First-principles data

crystal & symmetry & system & method & remark & substitution energy E$_{sub}$ [eV] \\
\hline
Ga2PSb & P1 & Al substituting for Ga (site 4 of 6), 1 in 12 & DFT (PBEsol) & - & -0.16 \\
Nb4SiC2 & Cmcm & In substituting for Si, 1 in 6 & r²SCAN+SOC & - & 2.15 \\
magnesium mercury telluride MgHg$_{2}$Te$_{3}$ & Imm2 & Ga atom occupying a Mg lattice site ($\mathrm{Ga_{Mg}}$), 1 in every 5 substituted & PET-OMAD-S (machine-learned potential) & - & 1.06 \\
Ru-Al compound RuAl$_{2}$ & I4/mmm & Hg atom occupying an Al lattice site ($\mathrm{Hg_{Al}}$), 1 in every 18 substituted & MACE-MPA-0+D3(BJ) (machine-learned potential) & - & 2.34 \\
orthorhombic K2CoS2 & Ibam & substitutional rubidium on the potassium site, substituted fraction x = 1/12 & PET-OMat-S+D3(BJ) (machine-learned potential) & not the ground state & 0.11 \\
UNi4Zn & F-43m & Mg substituting for Zn, 1 in 4 & PET-OMat-S (machine-learned potential) & - & 0.15 \\
monazite-type calcium selenate & P2$_{1}$/c & N atom occupying an O lattice site ($\mathrm{N_{O}}$) (site 4 of 4), 1 in every 16 substituted & DFT (r2SCAN) & - & 4.73 \\
aluminum carbide Al$_{3}$C & R-3m & Ga atom occupying an Al lattice site ($\mathrm{Ga_{Al}}$) (12-fold site), 1 in every 21 substituted & DFT (PBEsol) & - & -0.16 \\
lithium beryllium antimonide LiBeSb & Cmc2$_{1}$ & Cd atom occupying a Li lattice site ($\mathrm{Cd_{Li}}$), 1 in every 8 substituted & hybrid DFT (HSE06) & doubtful: it includes the strain energy of another functional's geometry & 2.75 \\
magnesium tungsten oxide Mg$_{3}$WO$_{6}$ & R-3 & Mo atom occupying a W lattice site ($\mathrm{Mo_{W}}$) (site 1 of 2), 1 in every 4 substituted & SG4 & doubtful: it includes the strain energy of another functional's geometry & 0.98 \\
RuAl6 & Cmcm & Ge substituting for Ru, 1 in 4 & r²SCAN+rVV10 & - & 4.37 \\
Cd$_{7}$S$_{3}$Se$_{2}$Te$_{2}$ & Imm2 & Br atom occupying a Te lattice site ($\mathrm{Br_{Te}}$), 1 in every 4 substituted & SevenNet-0 (machine-learned potential) & - & -0.66 \\
Mo-Al compound MoAl$_{5}$ & R-3c & Bi atom occupying a Mo lattice site ($\mathrm{Bi_{Mo}}$), 1 in every 8 substituted & r²SCAN+SOC & - & 5.74 \\
In$_{3}$GaP$_{2}$As$_{2}$ & R3m & Sb atom occupying a P lattice site ($\mathrm{Sb_{P}}$) (site 1 of 4), 1 in every 12 substituted & hybrid DFT (HSE06) & doubtful: it includes the strain energy of another functional's geometry & 0.55 \\
copper nickel iridium sulfide CuNiIrS$_{4}$ & Imma & Mn atom occupying a Ni lattice site ($\mathrm{Mn_{Ni}}$), 1 in every 4 substituted & DFT (PBEsol) & - & -0.78 \\
strontium palladium phosphide SrPd$_{3}$P & C2/m & Cd atom occupying a Pd lattice site ($\mathrm{Cd_{Pd}}$) (12-fold site), 1 in every 18 substituted & DFT (r2SCAN) & - & 0.76 \\
CaRhGe3 & I4mm & Mg substituting for Ca, 1 in 5 & DFT (PBEsol) & - & 2.05 \\
iron bismuth oxide FeBi$_{2}$O$_{6}$ & P4$_{2}$/mnm & As atom occupying a Bi lattice site ($\mathrm{As_{Bi}}$), 1 in every 8 substituted & DFT (PBEsol) & doubtful & -0.26 \\
Cu2MoSe4 & I-42m & W substituting for Mo, 1 in 5 & vdW-DF2 & doubtful: it includes the strain energy of another functional's geometry & 0.20 \\
Ba3Ti2PbO9 & P-3m1 & Cl substituting for O (next to 2 Ti), 1 in 18 & SevenNet-l3i5 (machine-learned potential) & - & 1.65 \\
magnesium zirconium nitride MgZr$_{3}$N & Cmcm & Ti atom occupying a Zr lattice site ($\mathrm{Ti_{Zr}}$) (15-fold site), 1 in every 18 substituted & DFT (PBEsol) & - & 0.38 \\
hafnium nickel silicide HfNi$_{2}$Si$_{2}$ & I4/mmm & As atom occupying a Si lattice site ($\mathrm{As_{Si}}$), 1 in every 18 substituted & PET-OMat-S (machine-learned potential) & - & 0.69 \\
indium gallium zinc oxide & R3m & Li atom occupying a Ga lattice site ($\mathrm{Li_{Ga}}$), 1 in every 7 substituted & WC & doubtful: it includes the strain energy of another functional's geometry & 3.19 \\
Ge$_{5}$Si & P31m & Al atom occupying a Si lattice site ($\mathrm{Al_{Si}}$), 1 in every 6 substituted & DFT (r2SCAN) & doubtful & 0.22 \\
U-Co compound UCo$_{3}$ & C2/m & Rh atom occupying a Co lattice site ($\mathrm{Rh_{Co}}$) (site 1 of 3), 1 in every 27 substituted & r²SCAN+rVV10 & - & -0.31 \\
Pt3In8Ga & Pm-3m & Co substituting for Pt, 1 in 6 & r²SCAN+rVV10 & - & 2.13 \\
LiSb3O8 & P21/c & Pd substituting for Li, 1 in 4 & hybrid DFT (HSE06) & doubtful: it includes the strain energy of another functional's geometry & 5.01 \\
K2HfTaO6 & Fm-3m & La substituting for K, 1 in 8 & DFT-LDA & doubtful: it includes the strain energy of another functional's geometry & -8.13 \\
Ga$_{7}$P$_{4}$As$_{3}$ & Cm & Mg atom occupying a Ga lattice site ($\mathrm{Mg_{Ga}}$) (site 7 of 7), 1 in every 14 substituted & hybrid DFT (HSE06) & - & 0.93 \\
Ag5In3 & P3m1 & Ni substituting for Ag (site 3 of 5), 1 in 20 & hybrid DFT (HSE06) & - & 1.23 \\
lead(II) zirconate & Imma & Au atom occupying a Pb lattice site ($\mathrm{Au_{Pb}}$), 1 in every 8 substituted & SevenNet-0 (machine-learned potential) & - & 3.16 \\
Y4Rh3Au & P4/mmm & Hf substituting for Y (13-fold site), 1 in 16 & DFT (r2SCAN) & - & 0.41 \\